DFT results

With r²SCAN+rVV10, we obtain for ordered Mo₀.₇₅W₀.₂₅Te₂ in Imm2, orthorhombic (+1.5% biaxial strain in the (010) plane, other dimensions held) an average nearest-neighbor distance of 2.735 Å, a shortest Te nearest-neighbour distance of 2.734 Å and a longest Te bond length in the first coordination shell of 2.739 Å.
With DFT-r2SCAN, we obtain for Cr₃Re₄ in I4/mmm, tetragonal (+1.5% shear strain between [100] and [001]) an average nearest-neighbor distance of 2.522 Å, a shortest Re nearest-neighbour distance of 2.545 Å and a longest Re bond length in the first coordination shell of 3.188 Å.
Calculations on ZrMnRhGe in F4̄3m, cubic (on the lattice of TiMnRhGe) with DFT-r2SCAN yield an average nearest-neighbor distance of 2.573 Å and a Zr-site bond length averaged over the 8 nearest neighbours of 2.573 Å.
Calculations on Hf₂WS₂Se₄ in P3m1, trigonal (+2.4% uniaxial strain along [1-100], other dimensions held) with rev-vdW-DF2 yield an average nearest-neighbor distance of 2.606 Å, a shortest W nearest-neighbour distance of 2.500 Å and a longest W bond length in the first coordination shell of 2.526 Å.
Calculations on moncheite (platinum ditelluride) (+2% biaxial strain in the (0001) plane, other dimensions held) with DFT-r2SCAN yield an average nearest-neighbor distance of 2.730 Å, a shortest Te nearest-neighbour distance of 2.730 Å and a longest Te bond length in the first coordination shell of 2.730 Å.
With DFT-HSE06, we obtain for Ca₂MnSbO₆ in C2/m, monoclinic (+1.2% shear strain between [001] and [010]) (remark: not the ground state) an average nearest-neighbor distance of 1.995 Å, a shortest Sb nearest-neighbour distance of 1.940 Å and a longest Sb bond length in the first coordination shell of 1.999 Å.
Calculations on half-Heusler TiPtGe (+2.4% biaxial strain in the (110) plane, other dimensions held) with DFT-HSE06 yield an average nearest-neighbor distance of 2.597 Å, a shortest Ge nearest-neighbour distance of 2.598 Å and a longest Ge bond length in the first coordination shell of 2.619 Å.
With DFT-r2SCAN, we obtain for CePtSi in P6₃/mmc, hexagonal (on the lattice of CeNiSi) an average nearest-neighbor distance of 2.587 Å and a Pt-site bond length averaged over the 3 nearest neighbours of 2.357 Å.
With DFT-HSE06, we obtain for MgIn₂SiN₄ in I4̄2m, tetragonal (+2.4% biaxial strain in the (001) plane, other dimensions held) an average nearest-neighbor distance of 1.929 Å, a shortest Si nearest-neighbour distance of 1.781 Å and a longest Si bond length in the first coordination shell of 1.781 Å.
Calculations on CrPt₄Ni₃ in I4/mmm, tetragonal (-3.6% uniaxial strain along [001], other dimensions held) with DFT-PBEsol yield an average nearest-neighbor distance of 2.565 Å, a shortest Ni nearest-neighbour distance of 2.562 Å and a longest Ni bond length in the first coordination shell of 2.678 Å.
With DFT-PBEsol, we obtain for SmPt2Zn2 in P4/mmm (+1.6% biaxial strain in the (110) plane, other dimensions held) an average nearest-neighbor distance of 2.685 Å, a shortest Pt nearest-neighbour distance of 2.563 Å and a longest Pt bond length in the first coordination shell of 2.645 Å.
With DFT-r2SCAN, we obtain for BaScCoO₆ in P312, trigonal (on the lattice of BaScIrO6) an average nearest-neighbor distance of 1.966 Å and a Co-site bond length averaged over the 6 nearest neighbours of 1.835 Å.
With r²SCAN+D3(BJ), we obtain for gallia (Ga₂O₃) in Pnma, orthorhombic (+2.25% uniaxial strain along [100], other dimensions held) an average nearest-neighbor distance of 1.877 Å, a shortest Ga nearest-neighbour distance of 1.854 Å and a longest Ga bond length in the first coordination shell of 1.988 Å.
Calculations on UPd₂Si₂ in I4/mmm, tetragonal (+3.6% biaxial strain in the (001) plane, other dimensions held) with DFT-PBEsol yield an average nearest-neighbor distance of 2.569 Å, a shortest Si nearest-neighbour distance of 2.352 Å and a longest Si bond length in the first coordination shell of 2.492 Å.
Calculations on copper chromate (CuCrO₄) in Cmcm, orthorhombic (+0.8% uniaxial strain along [100]) with DFT-r2SCAN yield an average nearest-neighbor distance of 1.709 Å, a shortest O nearest-neighbour distance of 1.642 Å, a longest O bond length in the first coordination shell of 1.698 Å and a mean ε_trans of -0.324 %.
With r²SCAN+rVV10, we obtain for tin monotelluride (SnTe) in Pnma, orthorhombic (+5.4% shear strain between [010] and [001]) an average nearest-neighbor distance of 2.954 Å, a shortest Sn nearest-neighbour distance of 2.954 Å and a longest Sn bond length in the first coordination shell of 2.989 Å.